Calculated properties

crystal, case, method, remark, oxygen-17 quadrupolar coupling C_Q [MHz]
amorphous InGaZnO4 (cooled at 270 K/ps), "O atom (bonded to 1 In, 1 Ga and 2 Zn; to 1 In, 1 Ga and 1 Zn without the defect; 3.74 Å from the defect) at interstitial H (charge -1; as a hydroxyl; nearest metals Zn at 2.4 Å, Zn at 2.5 Å, Ga at 2.5 Å, Zn at 2.9 Å and Zn at 3.1 Å)", LAK on r²SCAN geometries, "such values missed their lab check; a learned potential made the glass; metals trap two of the electrons, and in HSE06 such forms are almost never as stable as charge +1", 1.56